Calculated properties

- Cu3AgIn [C2/m]: DFT-r2SCAN E_form 0.04 eV per atom
- MgS (magnesium sulphide) [P4_2/mnm]: DFT-r2SCAN E_form -1.63 eV per atom; vs observed: MgS (Fm-3m): formation enthalpy -347 kJ/mol (298 K)